First-principles data

Q: What does DFT (r2SCAN) give for a Ga atom (neighbours O at 1.81, 1.83, 1.90 and 1.93 Å; nearest metal Ga at 2.74 Å; 2.48 Å from the defect) at interstitial H (charge +1; as a hydroxyl; nearest metals Ga at 2.5 Å, Ga at 2.5 Å, Ga at 2.8 Å, Zn at 3.1 Å and Zn at 3.3 Å) in amorphous Ga-Zn-O with Ga:Zn = 5:1 (remark: such values missed their lab check; a learned potential made the glass)?
A: The ⁷¹Ga QCC (C_Q) is -28.3 MHz and the EFG tensor asymmetry is 0.62.

Task: estimate the r2SCAN on HSE06 geometries result for a pair made of Fe at the Ga position and an interstitial Li atom in wurtzite gallium nitride (P6_3mc) (charge 0, spin 2, about Cs symmetry, nucleus: Ga with 4 N at 1.92 to 2.00 Å and 1 Li at 2.36 Å, 3.39 Å from the atom with the most spin, mean of 2 alike).
Answer: C_Q(⁶⁹Ga) 17.3 MHz and site spin magnetisation (Voronoi-cell integration) 0.005 electrons

Q: What does r2SCAN molecular dynamics give for one impact of a neutral 25 eV H atom on clean β-Si3N4 (0001) surface after reconstruction (target at 0 K, bombarded at normal incidence, line of incidence 1.78 Å from N (0.8 Å below the surface) and 0.46 Å from Si (1.9 Å below), depth zero at the highest host atom, negative on the vacuum side) (remark: one trajectory, not a mean)?
A: The kinetic energy of the projectile at t = 0.1 fs is 25.06 eV, the kinetic energy of the projectile at t = 1 fs is 25.09 eV, the kinetic energy of the projectile at t = 1.9 fs is 24.98 eV, the kinetic energy of the projectile at t = 2.9 fs is 24.21 eV, the kinetic energy of the projectile at t = 3.8 fs is 16.27 eV and the kinetic energy of the projectile at t = 4.4 fs is 8.26 eV.

Q: What does DD-PBE0 on HSE06 geometries give for Rh at the Zr position in m-zirconia (charge -2, spin 1/2, about C1 symmetry, nucleus: Rh with 5 O at 2.02 to 2.19 Å, part of the defect and with the most spin) (remark: transition-metal guests' couplings missed their lab check; this charge is never the stable one; the orbital term is left out, and may be large)?
A: The ¹⁰³Rh isotropic hyperfine parameter a is 43.3 MHz and the anisotropic ¹⁰³Rh hyperfine constant b (A∥ = a + 2b) is -23.2 MHz.

Task: estimate the LAK on r2SCAN geometries result for an O atom (neighbours Ga at 1.88 Å (which has 4 O), Ga at 1.93 Å (4 O), Ga at 1.94 Å (5 O); 2.36 Å from the defect) at an O vacancy (charge 0; the missing O was bonded to 3 Ga; nearest metals Ga at 1.5 Å, Ga at 1.6 Å, Ga at 2.1 Å, Ga at 3.2 Å and Ga at 3.4 Å) in amorphous Ga2O3 (remark: such values missed their lab check; a learned potential made the glass).
Answer: ¹⁷O quadrupolar coupling constant C_Q 4.89 MHz and EFG tensor asymmetry 0.23

Q: What does RPBE//r2SCAN+rVV10 give for the etch step (*N)(*O)2SiF + HCl(g) → (*N)(*O)SiClF + *OH (HCl breaking the Si-O back bond) on amorphous Si2N2O with 1.7 NH2, 3.4 OH and 3.4 NH per nm² (at the Si that starts bonded to F at 1.59, O at 1.62, O at 1.62 and N at 1.70 Å, whose 1.62 Å bond breaks, 1.18 nm² cell) (remark: not checked against measurements; its edge-sharing tetrahedra may be unusually reactive; one patch of a glass that a learned potential made; one site of one small amorphous model; the surface is metastable, as it has a lower form)?
A: The energy of the product state with respect to the non-interacting reactants is 0.63 eV.

Q: What does hybrid DFT (HSE06) give for Na on Ca's site next to Y on Ca's site in CaF2 (Fm-3m) (in its lowest form at each charge) (remark: not checked against measurements)?
A: The lowest principal elastic dipole moment at charge 0 (positive sign: defect expands the lattice) is 0.2 eV, the P_2 (q = 0), elastic dipole tensor eigenvalue with P_1 ≤ P_2 ≤ P_3 (positive for expansion) is 0.2 eV and the largest principal value of the elastic dipole tensor in charge state 0 (positive for lattice expansion) is 0.6 eV.

Q: What does PBEsol on r2SCAN geometries give for vacancy-mediated Y diffusion in cubic cobalt disilicide (Fm-3m) (at a Co lattice site with a paired Co vacancy, rich limits bounded by the pure elements or by spontaneously forming vacancies, no competing compounds included) (remark: the same calculation in r2SCAN missed its lab check; diffusion in real samples may be far faster)?
A: The activation energy of diffusion with equilibrium vacancies, Co-rich is 3.48 eV and the activation energy of diffusion with equilibrium vacancies, Si-rich is 1.74 eV.

Task: estimate the DD-RSH-CAM result for an interstitial Li atom in tetragonal ordered Ga0.5Al0.5Sb (P-4m2) (chemically ordered alloy) (remark: a lower state may be missing; this method missed its lab check).
Answer: most positive thermodynamically stable charge state 1 e and lowest charge state that is stable 0.00 e

Q: What does r2SCAN+rVV10 give for the reaction SiH2Cl2 → SiH2Cl* + Cl* (dissociative adsorption) on bare α-Al2O3(0001) (1.37 nm² cell)?
A: The calculated gap between the highest occupied and lowest unoccupied levels of the unreacted thin slab (surface states included) is 5.36 eV, the calculated thin-slab E_g at the TS including surface states is 4.81 eV and the calculated E_gap (thin slab, incl. surface states, products adsorbed) is 5.16 eV.

Task: estimate the DFT (PBEsol) result for the band of the rock of CH3 bonded to N (mixed with the N-C stretch of CH3 bonded to N; the highest in wavenumber of 4 such; one mode per cell) at the reacting site after the step SiMe3(NMe2) → SiMe3* + NMe2* on bare hexagonal La2O3(0001) (1.2 nm² cell) (remark: not checked against measurements; the product may have lower forms).
Answer: out-of-plane IR intensity per cell 2.6 km/mol

Task: estimate the harmonic transition-state theory on r2SCAN+rVV10//rev-vdW-DF2 result for the reaction SiH3Cl* → SiH3* + Cl* on Co/Si-terminated CoSi(100) precovered with 8.5 Cl per nm² (1.17 nm² cell) (remark: the same calculation in rev-vdW-DF2 missed its lab check on clean surfaces' barriers; the saddle has no imaginary mode on a rigid slab; the layer rearranges into a higher form than its reference, and a lower one may exist; the slab's lower magnetic state isn't used).
Answer: base-10 logarithm of the reaction probability per incident gas molecule at 300 °C, if not blocked by the layer -32.3

Q: What does r2SCAN ΔSCF on r2SCAN+rVV10 geometries give for an O atom (bonded to C and Si, and to Cu of the surface) of intact adsorbed Si(OEt)4 on uncovered (111) face of copper (0.67 nm⁻² coverage) (remark: not checked against measurements)?
A: The core-level O 1s binding-energy shift (relative to O bonded to C and Si in gaseous Si(OEt)4, after adding the adsorbate-free surface's work function) is -0.01 eV, the initial-state part of the O 1s shift (relative to O bonded to C and Si in gaseous Si(OEt)4, after adding the adsorbate-free surface's work function) is 2.11 eV and the final-state (screening) part of the O 1s shift (relative to O bonded to C and Si in gaseous Si(OEt)4, after adding the adsorbate-free surface's work function) is -2.12 eV.

Task: estimate the PBEsol ΔSCF on r2SCAN+rVV10 geometries result for an Al atom (in C6H19AlN3; bonded to 3 N, and to O of the surface) of reacted Al(NMe2)3 (turned into C6H19AlN3 (with H from the slab, on O)) on Si(100)-2×1 surface saturated with H–Si–Si–OH dimers, all oriented the same way within a row (0.85 nm⁻² coverage) (remark: not checked against measurements; the surface is metastable, as it has a lower form; other products may be lower).
Answer: core-level Al 2p3/2 binding-energy shift (relative to Al bonded to 3 N in gaseous Al(NMe2)3) -0.73 eV

Task: estimate the rev-vdW-DF2//r2SCAN+rVV10 result for the etch step *PtF5 + *F → PtF6(g) (the Pt is an adatom, and takes F from the terrace) on Pt(111) with 3.7×10¹⁴ cm⁻² F adsorbed on the terrace (surface area of 1.07 nm² per cell) (remark: not checked against measurements).
Answer: ΔE_r to the lowest-energy adsorbed product found 0.03 eV

Task: estimate the DFT (r2SCAN) result for vacancy-mediated Ni diffusion in cubic silver (Fm-3m) (substituting for Ag, as a complex with a vacant Ag site).
Answer: net atomic charge of Ni from Bader analysis, lowest-energy state 0.06 e, magnetic moment of Ni in the lowest-energy state 0 μB, ΔV_rel (ground state) -12.8 Å^3 and shortest Ni–Ag interatomic distance in the most stable configuration 2.83 Å